Within RPBE//r2SCAN+rVV10, the reaction GaCl2* + F* + HCl(g) → GaCl3* + HF(g) at a top Ga atom (originally bonded to 5 F) on amorphous GaF3 (1.39 nm^2 surface supercell) (remark: not checked against measurements; a state may be metastable; one site of one small amorphous model) is found to have a reaction energy ΔE for taking up the ligand of 0.30 eV.